Computed values

1. TiTc4Al in Cmmm: r²SCAN Ti 3d PDOS at E_F (states/eV/Ti atom) 0.29, Tc 4d PDOS at E_F (states/eV/Tc atom) 0.42, Al 3p PDOS at E_F (states/eV/Al atom) 0.12
2. ScTaC2 in R-3m: r²SCAN Sc 3d PDOS at E_F (states/eV/Sc atom) 0.084, Ta 5d PDOS at E_F (states/eV/Ta atom) 0.10, C 2p PDOS at E_F (states/eV/C atom) 0.14
3. RhPdBi6 in C2/m: r²SCAN+rVV10 Rh 4d PDOS at E_F (states/eV/Rh atom) 0.57, Pd 4d PDOS at E_F (states/eV/Pd atom) 0.31, Bi 6s PDOS at E_F (states/eV/Bi atom) 0.068, Bi 6p PDOS at E_F (states/eV/Bi atom) 0.31
4. IrAu3Zn6 in P21/m: r²SCAN Ir 5d PDOS at E_F (states/eV/Ir atom) 0.42, Au 5d PDOS at E_F (states/eV/Au atom) 0.056, Zn 3d PDOS at E_F (states/eV/Zn atom) 0.007
5. YRh6Ge3Si in P-6m2: r²SCAN Y 4d PDOS at E_F (states/eV/Y atom) 0.32, Rh 4d PDOS at E_F (states/eV/Rh atom) 0.43, Ge 4s PDOS at E_F (states/eV/Ge atom) 0.035, Ge 4p PDOS at E_F (states/eV/Ge atom) 0.14, Si 3p PDOS at E_F (states/eV/Si atom) 0.13
6. VCo2Rh in P4/mmm: r²SCAN V 3d PDOS at E_F (states/eV/V atom) 0.38, Co 3d PDOS at E_F (states/eV/Co atom) 0.76, Rh 4d PDOS at E_F (states/eV/Rh atom) 0.27
7. Sc2Cr3Ge4 in P21/c: r²SCAN Sc 3d PDOS at E_F (states/eV/Sc atom) 0.61, Cr 3d PDOS at E_F (states/eV/Cr atom) 0.72, Ge 4s PDOS at E_F (states/eV/Ge atom) 0.017, Ge 4p PDOS at E_F (states/eV/Ge atom) 0.20
8. Mg2Ir in I4/mmm: r²SCAN Ir 5d PDOS at E_F (states/eV/Ir atom) 0.25
9. KNpS3 in Pm-3m: r²SCAN+rVV10 Np 6d PDOS at E_F (states/eV/Np atom) 0.050, Np 5f PDOS at E_F (states/eV/Np atom) 1.23, S 3p PDOS at E_F (states/eV/S atom) 0.24
10. CeCuPb in P63/mmc: r²SCAN Ce 5d PDOS at E_F (states/eV/Ce atom) 0.18, Ce 4f PDOS at E_F (states/eV/Ce atom) 0.082, Cu 3d PDOS at E_F (states/eV/Cu atom) 0.029, Pb 6s PDOS at E_F (states/eV/Pb atom) 0.002, Pb 6p PDOS at E_F (states/eV/Pb atom) 0.069
11. Au7Ga3 in P63mc: r²SCAN Au 5d PDOS at E_F (states/eV/Au atom) 0.094, Ga 4s PDOS at E_F (states/eV/Ga atom) 0.10, Ga 4p PDOS at E_F (states/eV/Ga atom) 0.37
12. MgFeB4 in Pbam: r²SCAN Fe 3d PDOS at E_F (states/eV/Fe atom) 0.061, B 2p PDOS at E_F (states/eV/B atom) 0.006
13. CaMgGe2 in Pnma: r²SCAN Ca 3d PDOS at E_F (states/eV/Ca atom) 0.48, Ge 4s PDOS at E_F (states/eV/Ge atom) 0.067, Ge 4p PDOS at E_F (states/eV/Ge atom) 0.43
14. Sr4CaYCu4Ga2O14 in C2: r²SCAN O 2p PDOS at E_F (states/eV/O atom) 0.11
15. LaRh3P2 in C2/m: r²SCAN La 5d PDOS at E_F (states/eV/La atom) 0.22, La 4f PDOS at E_F (states/eV/La atom) 0.047, Rh 4d PDOS at E_F (states/eV/Rh atom) 0.41, P 3p PDOS at E_F (states/eV/P atom) 0.17
16. Ce3TiSb5 in P63/mcm: r²SCAN+rVV10 Ce 5d PDOS at E_F (states/eV/Ce atom) 0.22, Ce 4f PDOS at E_F (states/eV/Ce atom) 0.72, Ti 3d PDOS at E_F (states/eV/Ti atom) 0.75, Sb 5s PDOS at E_F (states/eV/Sb atom) 0.009, Sb 5p PDOS at E_F (states/eV/Sb atom) 0.28
17. Mg8Rh2Pt in C2/m: r²SCAN Rh 4d PDOS at E_F (states/eV/Rh atom) 0.35, Pt 5d PDOS at E_F (states/eV/Pt atom) 0.16
18. V12AlSb3 in Pmmm: r²SCAN V 3d PDOS at E_F (states/eV/V atom) 1.07, Al 3p PDOS at E_F (states/eV/Al atom) 0.19, Sb 5s PDOS at E_F (states/eV/Sb atom) 0.007, Sb 5p PDOS at E_F (states/eV/Sb atom) 0.056
19. Sc8C3NS4 in R-3m: r²SCAN Sc 3d PDOS at E_F (states/eV/Sc atom) 0.25, C 2p PDOS at E_F (states/eV/C atom) 0.039, N 2p PDOS at E_F (states/eV/N atom) 0.021, S 3p PDOS at E_F (states/eV/S atom) 0.029
20. Co3Ir2Pt2 in C2/m: r²SCAN Co 3d PDOS at E_F (states/eV/Co atom) 1.00, Ir 5d PDOS at E_F (states/eV/Ir atom) 0.89, Pt 5d PDOS at E_F (states/eV/Pt atom) 0.42
21. CaGe3 in R-3m: r²SCAN Ca 3d PDOS at E_F (states/eV/Ca atom) 0.26, Ge 4s PDOS at E_F (states/eV/Ge atom) 0.060, Ge 4p PDOS at E_F (states/eV/Ge atom) 0.34
22. YPdPt2 in P4/mmm: r²SCAN Y 4d PDOS at E_F (states/eV/Y atom) 0.29, Pd 4d PDOS at E_F (states/eV/Pd atom) 0.58, Pt 5d PDOS at E_F (states/eV/Pt atom) 0.58
23. Fe2Ni in Cmcm: r²SCAN Fe 3d PDOS at E_F (states/eV/Fe atom) 0.59, Ni 3d PDOS at E_F (states/eV/Ni atom) 0.63
24. La3Al4Ge6 in P-3m1: r²SCAN La 5d PDOS at E_F (states/eV/La atom) 0.55, La 4f PDOS at E_F (states/eV/La atom) 0.13, Al 3p PDOS at E_F (states/eV/Al atom) 0.17, Ge 4s PDOS at E_F (states/eV/Ge atom) 0.059, Ge 4p PDOS at E_F (states/eV/Ge atom) 0.15
25. AuSbPo in C2/c: r²SCAN+rVV10 Au 5d PDOS at E_F (states/eV/Au atom) 0.010, Sb 5s PDOS at E_F (states/eV/Sb atom) 0.004, Sb 5p PDOS at E_F (states/eV/Sb atom) 0.041, Po 6p PDOS at E_F (states/eV/Po atom) 0.080
26. La4Zn3Sb8 in I-42m: r²SCAN+rVV10 La 5d PDOS at E_F (states/eV/La atom) 0.29, La 4f PDOS at E_F (states/eV/La atom) 0.069, Zn 3d PDOS at E_F (states/eV/Zn atom) 0.003, Sb 5s PDOS at E_F (states/eV/Sb atom) 0.018, Sb 5p PDOS at E_F (states/eV/Sb atom) 0.13
27. TiNbMoIr in F-43m: r²SCAN Ti 3d PDOS at E_F (states/eV/Ti atom) 0.25, Nb 4d PDOS at E_F (states/eV/Nb atom) 0.27, Mo 4d PDOS at E_F (states/eV/Mo atom) 0.28, Ir 5d PDOS at E_F (states/eV/Ir atom) 0.11
28. Y3Ir3In2Sn in Amm2: r²SCAN Y 4d PDOS at E_F (states/eV/Y atom) 0.70, Ir 5d PDOS at E_F (states/eV/Ir atom) 0.44, In 5s PDOS at E_F (states/eV/In atom) 0.040, In 5p PDOS at E_F (states/eV/In atom) 0.55, Sn 5s PDOS at E_F (states/eV/Sn atom) 0.037, Sn 5p PDOS at E_F (states/eV/Sn atom) 0.56
29. Cr3NiB2 in Fmm2: r²SCAN Cr 3d PDOS at E_F (states/eV/Cr atom) 0.59, Ni 3d PDOS at E_F (states/eV/Ni atom) 0.43, B 2p PDOS at E_F (states/eV/B atom) 0.10
30. Sc2FeSnC in P4/mmm: r²SCAN Sc 3d PDOS at E_F (states/eV/Sc atom) 0.41, Fe 3d PDOS at E_F (states/eV/Fe atom) 0.42, Sn 5s PDOS at E_F (states/eV/Sn atom) 0.015, Sn 5p PDOS at E_F (states/eV/Sn atom) 0.19, C 2p PDOS at E_F (states/eV/C atom) 0.092
31. Sc4PdPt2Zn in R-3m: r²SCAN Sc 3d PDOS at E_F (states/eV/Sc atom) 0.65, Pd 4d PDOS at E_F (states/eV/Pd atom) 0.30, Pt 5d PDOS at E_F (states/eV/Pt atom) 0.24, Zn 3d PDOS at E_F (states/eV/Zn atom) 0.010
32. NbNiAl in Imma: r²SCAN Nb 4d PDOS at E_F (states/eV/Nb atom) 0.86, Ni 3d PDOS at E_F (states/eV/Ni atom) 0.46, Al 3p PDOS at E_F (states/eV/Al atom) 0.14